Computed values

Calculations on a periodically ordered alloy containing 1 Sb_As per 4 As lattice sites in GaAs (No. 216) (electrically neutral P-43m cell of Ga₄As₃Sb, tensile test along [111], fully relaxed apart from the imposed strain) with r²SCAN yield a strain perpendicular to both the pulling direction and [1-10] at 1% axial extension of -0.2 %, a strain perpendicular to both the pulling direction and [1-10] at 2.5% axial extension of -0.4 %, a strain perpendicular to both the pulling direction and [1-10] at 5% axial extension of -0.7 %, a strain perpendicular to both the pulling direction and [1-10] at 7.5% axial extension of -1.0 %, a strain perpendicular to both the pulling direction and [1-10] at 10% axial extension of -1.2 % and a strain perpendicular to both the pulling direction and [1-10] at 12.5% axial extension of -1.4 %.
With r²SCAN, we obtain for NiAl (No. 221) (relaxed [100] tensile loading at a fixed hydrostatic pressure of 8 GPa, with the pressurized crystal as the stress and strain reference) a lateral strain ε_lat parallel to [010] at 15% axial extension of -5.6 %, a lateral strain ε_lat parallel to [010] at 17.5% axial extension of -6.4 %, a lateral strain ε_lat parallel to [010] at 20% axial extension of -7.3 %, a lateral strain ε_lat parallel to [010] at 22.5% axial extension of -8.0 %, a lateral strain ε_lat parallel to [010] at 25% axial extension of -8.7 % and a lateral strain ε_lat parallel to [010] at 27.5% axial extension of -9.3 %.
With r²SCAN, we obtain for an ordered alloy with Ge on 1 of 8 Si sites in Si (Fd-3m) (neutral Si7Ge cell of symmetry P-43m, in tension along [111], other stresses relaxed) a lateral strain ε_lat parallel to [1-10] at 1% axial extension of -0.2 %, a lateral strain ε_lat parallel to [1-10] at 2.5% axial extension of -0.4 %, a lateral strain ε_lat parallel to [1-10] at 5% axial extension of -0.7 %, a lateral strain ε_lat parallel to [1-10] at 7.5% axial extension of -1.0 %, a lateral strain ε_lat parallel to [1-10] at 10% axial extension of -1.2 % and a lateral strain ε_lat parallel to [1-10] at 12.5% axial extension of -1.3 %.
Calculations on SiC (No. 186) (4H polytype, [2-1-13] uniaxial tension, all other stress components zero) with r²SCAN yield a lateral strain ε_lat parallel to [01-10] at 1% axial extension of -0.1 %, a lateral strain ε_lat parallel to [01-10] at 2.5% axial extension of -0.2 %, a lateral strain ε_lat parallel to [01-10] at 5% axial extension of -0.3 %, a lateral strain ε_lat parallel to [01-10] at 7.5% axial extension of -0.4 %, a lateral strain ε_lat parallel to [01-10] at 10% axial extension of -0.4 % and a lateral strain ε_lat parallel to [01-10] at 12.5% axial extension of -0.4 %.
Calculations on WSi₂ (No. 139) (C11b structure, uniaxial compression along [001], all other stress components relaxed) with r²SCAN (remark: past the first instability in r2SCAN) yield a transverse strain along [100] at 18% compressive strain of 5.7 %, a transverse strain along [100] at 20% compressive strain of 6.7 %, a transverse strain along [100] at 22% compressive strain of 7.3 %, a transverse strain along [100] at 24% compressive strain of 8.0 %, a transverse strain along [100] at 26% compressive strain of 8.9 % and a transverse strain along [100] at 28% compressive strain of 9.9 %.
With r²SCAN, we obtain for Ir (No. 225) (tensile loading in the [110] direction, uniaxial stress state) a strain perpendicular to both the pulling direction and [001] at 1% axial extension of -0.1 %, a strain perpendicular to both the pulling direction and [001] at 2.5% axial extension of -0.3 %, a strain perpendicular to both the pulling direction and [001] at 5% axial extension of -0.6 % and a strain perpendicular to both the pulling direction and [001] at 7.5% axial extension of -0.9 %.
Calculations on SiO₂ (No. 152) (α-quartz structure, uniaxial tension along [10-1-1], all other stress components relaxed) with r²SCAN (remark: the indices depend on the axes' setting, which may be turned 180° about c from the usual one; past the peak, where the crystal may have given way) yield a strain perpendicular to both the pulling direction and [-12-10] at 5% axial extension of -0.4 %.
Calculations on GaN (No. 186) (wurtzite, [2-1-10] tension at a fixed hydrostatic pressure of 8 GPa, other stress components relaxed, stress and strain relative to the hydrostatic state) with r²SCAN yield a lateral strain ε_lat parallel to [0001] at 1% axial extension of -0.2 %, a lateral strain ε_lat parallel to [0001] at 2.5% axial extension of -0.5 %, a lateral strain ε_lat parallel to [0001] at 5% axial extension of -1.0 %, a lateral strain ε_lat parallel to [0001] at 7.5% axial extension of -1.4 %, a lateral strain ε_lat parallel to [0001] at 10% axial extension of -1.9 % and a lateral strain ε_lat parallel to [0001] at 12.5% axial extension of -2.5 %.
With r²SCAN, we obtain for AlAs (F-43m) (in tension along [100], other stresses relaxed) a strain perpendicular to both the pulling direction and [010] at 1% axial extension of -0.3 %, a strain perpendicular to both the pulling direction and [010] at 2.5% axial extension of -0.8 %, a strain perpendicular to both the pulling direction and [010] at 5% axial extension of -1.5 %, a strain perpendicular to both the pulling direction and [010] at 7.5% axial extension of -2.1 %, a strain perpendicular to both the pulling direction and [010] at 10% axial extension of -2.7 % and a strain perpendicular to both the pulling direction and [010] at 12.5% axial extension of -3.2 %.
With r²SCAN, we obtain for CdTe (No. 216) (tensile loading in the [110] direction, uniaxial stress state) a strain perpendicular to both the pulling direction and [001] at 1% axial extension of 0.0 %, a strain perpendicular to both the pulling direction and [001] at 2.5% axial extension of 0.0 %, a strain perpendicular to both the pulling direction and [001] at 5% axial extension of 0.0 %, a strain perpendicular to both the pulling direction and [001] at 7.5% axial extension of 0.2 %, a strain perpendicular to both the pulling direction and [001] at 10% axial extension of 0.4 % and a strain perpendicular to both the pulling direction and [001] at 12.5% axial extension of 0.7 %.
Calculations on Ta (No. 229) (under [111] uniaxial compressive stress) with r²SCAN (remark: past the first instability in r2SCAN) yield a transverse strain along [1-10] at 22% compressive strain of 8.2 %, a transverse strain along [1-10] at 24% compressive strain of 8.9 %, a transverse strain along [1-10] at 26% compressive strain of 9.5 %, a transverse strain along [1-10] at 28% compressive strain of 10.2 % and a transverse strain along [1-10] at 30% compressive strain of 10.9 %.
Calculations on InP (No. 216) (under [111] uniaxial compressive stress) with r²SCAN yield a transverse strain along [1-10] at 23.1% compressive strain of 6.9 %, a transverse strain along [1-10] at 24% compressive strain of 7.2 % and a transverse strain along [1-10] at 26% compressive strain of 8.1 %.
With r²SCAN, we obtain for Si₃N₄ (No. 176) (β-Si₃N₄ structure, uniaxial compression along [2-1-10], all other stress components relaxed) (remark: the structure may change to another form before the highest stress) a transverse strain perpendicular to the loading direction and to [0001] at 25.5% compressive strain of 5.9 %.
With r²SCAN, we obtain for AlN (No. 186) (WZ phase, relaxed [2-1-10] tensile test, constant P = −2 GPa, σ and ε referenced to the hydrostatic state) a lateral strain ε_lat parallel to [0001] at 1% axial extension of -0.2 %, a lateral strain ε_lat parallel to [0001] at 2.5% axial extension of -0.5 %, a lateral strain ε_lat parallel to [0001] at 5% axial extension of -1.0 %, a lateral strain ε_lat parallel to [0001] at 7.5% axial extension of -1.6 %, a lateral strain ε_lat parallel to [0001] at 10% axial extension of -2.3 % and a lateral strain ε_lat parallel to [0001] at 12.5% axial extension of -3.1 %.
With r²SCAN, we obtain for Nb (No. 229) (tensile loading in the [100] direction, uniaxial stress state) a strain perpendicular to both the pulling direction and [010] at 1% axial extension of -0.3 %, a strain perpendicular to both the pulling direction and [010] at 2.5% axial extension of -0.8 % and a strain perpendicular to both the pulling direction and [010] at 5% axial extension of -1.6 %.
With r²SCAN, we obtain for Mo (Im-3m) (in tension along [211], other stresses relaxed) a strain perpendicular to both the pulling direction and [01-1] at 1% axial extension of -0.4 %, a strain perpendicular to both the pulling direction and [01-1] at 2.5% axial extension of -0.8 %, a strain perpendicular to both the pulling direction and [01-1] at 5% axial extension of -1.5 %, a strain perpendicular to both the pulling direction and [01-1] at 7.5% axial extension of -2.1 %, a strain perpendicular to both the pulling direction and [01-1] at 10% axial extension of -2.5 % and a strain perpendicular to both the pulling direction and [01-1] at 12.5% axial extension of -3.0 %.
Calculations on C (No. 227) (tensile loading in the [111] direction, uniaxial stress state) with r²SCAN yield a strain perpendicular to both the pulling direction and [1-10] at 1% axial extension of 0.0 %, a strain perpendicular to both the pulling direction and [1-10] at 2.5% axial extension of -0.1 %, a strain perpendicular to both the pulling direction and [1-10] at 5% axial extension of -0.2 %, a strain perpendicular to both the pulling direction and [1-10] at 7.5% axial extension of -0.3 %, a strain perpendicular to both the pulling direction and [1-10] at 10% axial extension of -0.4 % and a strain perpendicular to both the pulling direction and [1-10] at 12.5% axial extension of -0.5 %.
Calculations on BN (F-43m) (in tension along [110], other stresses relaxed) with r²SCAN (remark: past the first instability in r2SCAN) yield a strain perpendicular to both the pulling direction and [001] at 15% axial extension of -0.2 %, a strain perpendicular to both the pulling direction and [001] at 17.5% axial extension of -0.3 %, a strain perpendicular to both the pulling direction and [001] at 20% axial extension of -0.3 %, a strain perpendicular to both the pulling direction and [001] at 22.5% axial extension of -0.4 %, a strain perpendicular to both the pulling direction and [001] at 25% axial extension of -0.5 % and a strain perpendicular to both the pulling direction and [001] at 27.5% axial extension of -0.5 %.
Calculations on InSb (No. 216) (tensile loading in the [111] direction, uniaxial stress state) with r²SCAN yield a strain perpendicular to both the pulling direction and [1-10] at 15% axial extension of -2.0 %, a strain perpendicular to both the pulling direction and [1-10] at 17.5% axial extension of -2.0 %, a strain perpendicular to both the pulling direction and [1-10] at 18.8% axial extension of -2.0 % and a strain perpendicular to both the pulling direction and [1-10] at 20% axial extension of -1.9 %.
Calculations on Ge (No. 227) (relaxed [111] tensile loading at a fixed hydrostatic pressure of 8 GPa, with the pressurized crystal as the stress and strain reference) with r²SCAN yield a strain perpendicular to both the pulling direction and [1-10] at 1% axial extension of -0.2 %, a strain perpendicular to both the pulling direction and [1-10] at 2.5% axial extension of -0.5 %, a strain perpendicular to both the pulling direction and [1-10] at 5% axial extension of -0.9 %, a strain perpendicular to both the pulling direction and [1-10] at 7.5% axial extension of -1.3 %, a strain perpendicular to both the pulling direction and [1-10] at 10% axial extension of -1.6 % and a strain perpendicular to both the pulling direction and [1-10] at 12.5% axial extension of -1.9 %.
Calculations on SrTiO₃ (No. 221) (cubic perovskite structure, in tension along [111], other stresses relaxed) with r²SCAN (remark: in r2SCAN the structure is unstable, or nearly so, even before it's strained; run without spin, though a magnetic state lies lower at the highest stress) yield a lateral strain ε_lat parallel to [1-10] at 1% axial extension of -0.2 %, a lateral strain ε_lat parallel to [1-10] at 2.5% axial extension of -0.6 %, a lateral strain ε_lat parallel to [1-10] at 5% axial extension of -1.1 %, a lateral strain ε_lat parallel to [1-10] at 7.5% axial extension of -1.6 %, a lateral strain ε_lat parallel to [1-10] at 10% axial extension of -2.0 % and a lateral strain ε_lat parallel to [1-10] at 12.5% axial extension of -2.4 %.
Calculations on Al₃Sc (No. 221) (L1_2 structure, uniaxial tension along [100], all other stress components relaxed) with r²SCAN (remark: past the first instability in r2SCAN) yield a lateral strain ε_lat parallel to [010] at 30% axial extension of -3.3 %, a lateral strain ε_lat parallel to [010] at 32.5% axial extension of -3.5 % and a lateral strain ε_lat parallel to [010] at 35% axial extension of -3.8 %.
With r²SCAN, we obtain for CoSi2 (Fm-3m) (fluorite-type structure, under a constant hydrostatic pressure of 4 GPa, in tension along [100], other stresses relaxed, stress and strain counted from the hydrostatic state) (remark: run without spin, though a magnetic state lies lower at the highest stress; past the first instability in r2SCAN) a strain perpendicular to both the pulling direction and [010] at 30% axial extension of -7.9 %, a strain perpendicular to both the pulling direction and [010] at 32.5% axial extension of -8.2 %, a strain perpendicular to both the pulling direction and [010] at 35% axial extension of -8.5 %, a strain perpendicular to both the pulling direction and [010] at 37.5% axial extension of -8.8 %, a strain perpendicular to both the pulling direction and [010] at 40% axial extension of -9.1 % and a strain perpendicular to both the pulling direction and [010] at 42.5% axial extension of -9.3 %.
With r²SCAN, we obtain for RuAl (No. 221) (relaxed [100] tensile loading at a fixed hydrostatic pressure of −2 GPa, stress and strain measured from equilibrium at that pressure) a lateral strain ε_lat parallel to [010] at 15% axial extension of -3.9 %, a lateral strain ε_lat parallel to [010] at 16.4% axial extension of -4.3 %, a lateral strain ε_lat parallel to [010] at 17.5% axial extension of -4.7 %, a lateral strain ε_lat parallel to [010] at 18.1% axial extension of -4.9 %, a lateral strain ε_lat parallel to [010] at 18.8% axial extension of -5.2 % and a lateral strain ε_lat parallel to [010] at 20% axial extension of -5.7 %.